{"formula": "LiCdBS3", "sg": "P31", "xc": "r²SCAN", "net magnetization [μB per atom]": 0.00}
{"formula": "Cs2GeP2O7", "sg": "Pba2", "xc": "r²SCAN", "volume per atom [A^3/atom]": 17.9}
{"formula": "cesium calcium hydride (CsCaH3)", "sg": "P63/mmc", "xc": "the Bethe-Salpeter equation (on r²SCAN's bands)", "lowest singlet exciton binding energy from the Bethe–Salpeter equation [eV]": 1.346, "first bright exciton energy above S1 [meV]": 90, "total oscillator strength of the lowest bright exciton [per nm³]": 4.34, "oscillator strength of the first bright exciton along its strongest polarization direction [per nm³]": 6.5, "ΔEST [meV]": 381.6}
{"formula": "samarium copper tin sulfide (Sm3CuSnS7)", "sg": "P63", "xc": "r²SCAN", "hydrostatic charge constant (dh) [pC/N]": 11.7, "minimum principal piezoelectric strain coefficient for a field along the polar axis [pC/N]": -14.7, "largest shear piezoelectric strain constant [pC/N]": 43.9, "maximum thickness-shear mode (TSM) coupling k² [%]": 14.6}
{"formula": "indium chromium oxide (In3Cr5O12)", "sg": "I213", "xc": "r²SCAN+U", "volumetric mass density [g cm⁻³]": 5.95, "decomposition energy (negative if stable) [meV per atom]": 63}
{"formula": "antiperovskite K3OI", "xc": "r²SCAN+rVV10", "formation energy per atom [eV per atom]": -1.44}
{"formula": "cesium thallium calcium chloride (Cs3Tl4Ca2Cl11)", "sg": "Imm2", "xc": "r²SCAN", "net magnetization [μB per atom]": 0.00}
{"formula": "strontium lead oxide (SrPbO2)", "sg": "C2/c", "xc": "r²SCAN", "volumetric mass density [g cm⁻³]": 7.62, "decomposition energy (negative if stable) [meV per atom]": 26, "E_coh [eV per atom]": 4.66}
{"formula": "TaNS", "sg": "R-3m", "xc": "r²SCAN", "ε∞": 9.71, "frequency of the lowest Γ-point optical mode [cm⁻¹]": 94, "highest Γ-point phonon frequency including LO–TO splitting [cm⁻¹]": 639, "mean infrared-active phonon frequency [cm⁻¹]": 256}
{"formula": "La3Cu4P4O2", "sg": "I4/mmm", "xc": "r²SCAN+rVV10", "net magnetization [μB per atom]": 0.00}
{"formula": "lithium magnesium silicide (Li6Mg2Si3)", "sg": "Immm", "xc": "r²SCAN", "volume per atom [A^3/atom]": 16.5}
{"formula": "MgTiN2", "sg": "R-3m", "xc": "r²SCAN", "B0 [GPa]": 218}
{"formula": "lithium rhodium phosphide (LiRh6P4)", "sg": "P-6m2", "xc": "anisotropic Eliashberg theory in PBEsol", "critical temperature within the anisotropic Migdal–Eliashberg formalism [K]": 0.8}
{"formula": "ZrSiTe", "sg": "P4/nmm", "xc": "optB86b-vdW", "net magnetization [μB per atom]": 0.00}
{"formula": "cesium thallium oxide (CsTlO2)", "sg": "R-3m", "xc": "r²SCAN", "net magnetization [μB per atom]": 0.00}
{"formula": "YOTeBr", "sg": "P4/nmm", "xc": "r²SCAN+rVV10", "total solar absorptance of a smooth, flat surface [%]": 66, "plasmonic quality factor −ε1/ε2 at 1550 nm": 5.34, "reflectivity at 1550 nm [%]": 67, "reflectance contrast between polarisations at 1550 nm [points]": 81}
{"formula": "GaSi2N2", "sg": "P-3m1", "xc": "PBEsol", "net magnetization [μB per atom]": 0.00}
{"formula": "KSbCl6", "sg": "R-3m", "xc": "LDA", "absorption length at 30.4 nm (TDDFT) [nm]": 110.5, "absorption length at 58.4 nm (TDDFT) [nm]": 11.2, "R(30.4 nm) from TDDFT [%]": 0.34, "R(58.4 nm) from TDDFT [%]": 7.2, "α⁻¹(30.4 nm)/α⁻¹(58.4 nm)": 9.9}
{"formula": "lithium calcium lanthanum nitride (LiCaLaN2)", "sg": "P3m1", "xc": "PBEsol", "formation energy per atom [eV per atom]": -0.95}
{"formula": "rubidium lanthanum oxide (RbLaO2)", "sg": "R-3m", "xc": "r²SCAN, fully quasi-harmonic", "mean linear thermal expansion coefficient at 300 K within the full quasi-harmonic approximation (r2SCAN) [10⁻⁶/K]": 14.8}
{"formula": "strontium vanadium oxide (Sr19V12O49)", "sg": "P3", "case": "spin-restricted", "xc": "r²SCAN", "formation energy per atom [eV per atom]": -3.08}
{"formula": "BiSI", "sg": "Pmmn", "xc": "r²SCAN+rVV10", "decomposition energy (negative if stable) [meV per atom]": 48}
{"formula": "laurionite-type Pb(OH)I", "xc": "r²SCAN+rVV10", "conduction-band effective mass [m₀]": 0.63}
{"formula": "K2Ge3O7", "sg": "P-421m", "case": "gap: G0W0", "xc": "the Bethe-Salpeter equation (on r²SCAN's bands)", "lowest singlet exciton binding energy from the Bethe–Salpeter equation [eV]": 1.012, "first bright exciton energy above S1 [meV]": 0.000, "splitting between the lowest singlet and the first non-dark singlet [meV]": 0.000, "total oscillator strength of the lowest bright exciton [per nm³]": 0.41, "oscillator strength of the first bright exciton along its strongest polarization direction [per nm³]": 0.6, "ΔEST [meV]": 262.4}